DFT results

crystal	space group	case	method	remark	Hf-177 isotropic HFCC [MHz]	dipolar ¹⁷⁷Hf hyperfine coupling constant T (A∥ = a_iso + 2T) [MHz]
monoclinic HfO2	P21/c	In on Hf's site next to Si on Hf's site, charge 0, spin 1/2, about C1 symmetry, nucleus: Hf with 7 O at 2.02 to 2.33 Å, 3.54 Å from the atom with the most spin	r2SCAN on HSE06 geometries	a lower, rearranged state exists; the isotropic part lacks core polarization	-11.0	0.65